ordered LiTa0.25Nb0.75O3 in R3 | r2SCAN meta-GGA | shear modulus: 72 GPa | Young modulus: 181 GPa
AuMnBiO5 in Pbam | r²SCAN+U | shear modulus: 47 GPa | Young modulus: 122 GPa
ordered K0.5Na0.5MgHF2 in Cmmm | r²SCAN+rVV10 | shear modulus: 43 GPa | Young modulus: 103 GPa
MoPb2O4 in Pc | r²SCAN+U | shear modulus: 17 GPa | Young modulus: 44 GPa